When Mg5S3SeTe (space group Imm2) is calculated with r2SCAN, the electron effective mass m* is 0.29 m_e.

We ran r2SCAN+D3(BJ)-ATM on tetragonal K2TeCl4I2 (space group I4/mmm) (under an applied pressure of 4.5 GPa) and found that its lowest optical phonon frequency at Γ (imaginary shown as negative) is -76.34 1/cm, its mean high-frequency relative permittivity is 4.678, its directionally averaged long-wavelength refractive index is 2.163 and its ne − no is 0.379.